Calculated properties

formula & space group & system & functional & remark & result \\
\hline
gas-phase reaction Te(OMe)2 + NH3 → Te(NH2)(OMe) + MeOH & - & - & transition-state theory on PBE0-D3(BJ) & not checked against measurements; the barrier from the reactants' complex may be much higher & log10 of the pseudo-first-order rate constant in s⁻¹ at 100 Pa of co-reactant and 200 °C -4.8; log10 of the pseudo-first-order rate constant in s⁻¹ at 100 Pa of co-reactant and 300 °C -3.6; log10 of the pseudo-first-order rate constant in s⁻¹ at 100 Pa of co-reactant and 400 °C -2.7 \\
α-quartz silicon dioxide & P3$_2$21, trigonal & C at an interstitial site, charge -1, spin 1/2, about C1 symmetry, nucleus: O with 1 C at 1.33 Å and 1 Si at 1.84 Å, part of the defect, 1.33 Å from the atom with the most spin & r²SCAN on HSE06 geometries & - & net spin within the atom's Voronoi cell 0.203 electrons \\
gaseous 1,3-diisopropyltriazene (Htriaz) & - & C atom (bonded to 3 H and C; C-C 1.52 Å; one of 2 alike), molecule in vacuo & r²SCAN ΔSCF on r²SCAN+rVV10 geometries & - & C 1s binding energy (referenced to the vacuum level, calibrated to one measured line) 290.19 eV; shift in C 1s core ionisation energy relative to carbon attached to 4 H in CH$_4$ gas -0.65 eV; C 1s binding-energy shift excluding final-state relaxation, relative to C coordinated to 4 H in gaseous CH$_4$ 0.12 eV; screening contribution to the C 1s binding energy shift with respect to C bound to 4 H atoms in gaseous CH$_4$ -0.77 eV \\
ferroelectric Pca2_1 Hf$_{0.5}$Zr$_{0.5}$O$_2$(001) film sandwiched between Ti-terminated TiN(111) electrodes under short-circuit conditions & - & 8 cation planes thick, ordered alloy, rock-salt TiN strained to fit the film, abrupt single-domain model, polarization counted from cubic fluorite, with 1 O added for each outermost cation at its top interface, polarized away from the top interface, planes counted from the interface that the polarization points away from & r²SCAN+rVV10 & not checked against measurements; the film became distorted at an interface & layer-projected DOS at the Fermi energy, cation layer 7 0.040 per eV per cation; layer-projected DOS at the Fermi energy, cation layer 8 0.28 per eV per cation \\